DFT results

Crystal; Symmetry; Case; Functional; Remark; Result
Ta interstitial in a-Ni50Ta50; -; initial guess: largest voids, structure relaxed, mean across sites; PBEsol on r2SCAN geometries; "the same calculation in r2SCAN missed its lab check; a learned potential made the glass; some hops don't start from their lowest state; single hops understate the barrier to diffusion"; minimum single-hop barrier 1.13 eV
bare GaN(10-10) surface; -; "surface N atom (bonded to 3 Ga, and to Ru of the adsorbate; 0.1 Å below the adsorbate-free surface's top heavy atom) beside reacted RuO4 (split into O3Ru (on Ga and N) and O (on Ga)), areal coverage of 1.01 per square nanometer"; r2SCAN on r2SCAN+rVV10 geometries; other products may be lower; "N Bader charge (ground state) -1.44 e; Bader charge on N in the core-hole state, including the charge of the hole -1.28 e"
trigonal Ni2Al3; P-3m1, trigonal; off-center F on Al's site, Al sublattice, 2d sites; r2SCAN meta-GGA; "not checked against measurements; a lower pair with a displaced host atom isn't counted; only metastable, as the same atoms are lower as a pair"; E_f − E_f,min for F sites, Ni-rich limit bounded by zero native defect formation energy 2.15 eV
F⁻-containing aqueous H2O2 oxidation of the Si-C bond of Si(OH)2F-CH3 (cluster model of a low-k dielectric organosilicate); -; 3 additional explicit water molecules, 1 M preassociated etchant, stepwise oxidation; PBE0-D3(BJ)/SMD//B3LYP-D4; "this method missed its lab check; the change with temperature is unreliable"; log10 of the per-bond transition state theory rate in s⁻¹ at 80 °C with 1 M preformed etchant complex -7.4
amorphous In-Ga-O with In:Ga = 1:2; -; "In atom (bonded to 5 O; 2.61 Å from the defect) at an O vacancy holding two H (charge 0; as two H on metals; the missing O was bonded to 2 Ga; nearest metals Ga at 1.7 Å, Ga at 1.9 Å, Ga at 2.6 Å, In at 3.4 Å and In at 3.5 Å)"; r2SCAN meta-GGA; "such values missed their lab check, which had only other elements; a learned potential made the glass; includes a lasting rearrangement of the glass"; "¹¹⁵In nuclear quadrupole coupling constant (C_Q) 194 MHz; EFG asymmetry parameter η 0.68"
amorphous InGaZnO_x (In/Ga/Zn molar ratio 1/4/1); -; "In atom (bonded to 5 O; 3.62 Å from the defect) at an O vacancy holding one H (charge +1; as H on metal; the missing O was bonded to 3 Ga; nearest metals Ga at 1.8 Å, Ga at 2.0 Å, Ga at 2.5 Å, Ga at 3.4 Å and In at 3.6 Å)"; HSE06 on r2SCAN geometries; "such values missed their lab check, which had only other elements; a learned potential made the glass"; ¹¹⁵In nuclear quadrupole coupling constant (C_Q) 280 MHz
amorphous Ga-Zn-O with Ga:Zn = 1:5; -; Zn atom (bonded to 4 O at 1.95 to 2.08 Å), melt-quench model no. 6, without defects; HSE06 on r2SCAN geometries; "such values missed their lab check; a learned potential made the glass"; C_Q(⁶⁷Zn) -11.5 MHz
the reaction CHNH* → HCN* + H* on Al/Ru-terminated RuAl(110); -; -; r2SCAN+rVV10//rev-vdW-DF2; "not checked against measurements; the slab's lower magnetic state isn't used"; surface reaction energy ΔE, each adsorbate in its own cell -0.47 eV
TiSi2(001) (Strukturbericht C54, clean surface); -; "Cl atom (in Cl3Mo; bonded to Mo, and to Ti of the surface; one of 2 alike) of reacted MoCl5 (split into Cl3Mo (on Si and Ti) and 2 × Cl (on Ti)), areal coverage of 0.64 per square nanometer"; r2SCAN on r2SCAN+rVV10 geometries; "the thin slab distorts; the surface is metastable, as it has a lower form; may be in another magnetic state; other products may be lower"; "Cl Bader charge (ground state) -0.60 e; Bader charge on Cl in the core-hole state, including the charge of the hole -0.04 e; increase in the adsorbate's Bader electron population with the core hole (an overestimate of the charge transfer) 0.66; peak-to-peak variation of the initial-state chlorine 2p3/2 shift among like atoms 0.06 eV"
gas-phase dissociative ionization e⁻ + ScPhCl2 → ScCl2⁺ + Ph + 2 e⁻; -; -; ωB97M-V//ωB97X-D3(BJ); not checked against measurements; thermochemical threshold at 0 K 10.60 eV
Al2O3 layer on the 4H-SiC(0001) surface; -; "C atom (bonded to 4 Si at 1.86 to 1.91 Å; 2.2 Å from the defect's centre; 3.9 Å into the 4H-SiC from the interface at the Si face (0001) of 4H-SiC) at interstitial H (charge -1; 5.2 Å into the 4H-SiC from the interface at the Si face (0001) of 4H-SiC) in a stack"; HSE06 ΔSCF; "atoms' shifts narrowly missed their lab check; one small model of the interface"; C 1s binding energy shift with respect to the average in the interior of defect-free 4H-SiC -0.60 eV
wurtzite ZnO; P6_3mc, hexagonal; N-on-O substitution (NO), RTA at 300 K, q = +1, S = 2/2, n_def = 1×10²⁰ cm⁻³, without phonon–carrier scattering; HSE06 (partly with r2SCAN force constants) + T-matrix and Boltzmann transport; "the same calculation in r2SCAN missed its lab check on dopants that give free carriers; the defect's scattering is probably a little low; leaves out scattering by the defect's spin or reorientation; from a small supercell, whose images affect the defect strongly"; "phonon frequency at 50% cumulative lattice thermal conductivity 2.6 THz; MFP at the 50% point of the phonon thermal conductivity accumulation function 30 nm"